Calculated properties

[LC-ωPBE-D3(BJ)/SMD//B3LYP-D4] reaction of aqueous HF plus H3O⁺ that breaks the Sn–N bond in a Sn(OH)3-NHSn(OH)3 cluster representing the oxidized surface of tin nitride, reactants plus 3 explicit H2O, preformed etchant complex conc. 1 M, incoming group attaches to the metal first (remark: this method missed its lab check; the metal has fewer neighbors than in many solids, so may react far more easily than its film; the metal may hold too few waters; ωB97M-V's barriers on metals are below measured ones; forms with a further bridge, which can be much lower, were left out): largest free energy barrier at 25 °C measured from the reactants or any preceding minimum = 83.2 kJ/mol, lg(k/s⁻¹) per bond from Eyring theory at 25 °C and c(preassociated etchant) = 1 mol/L = -1.8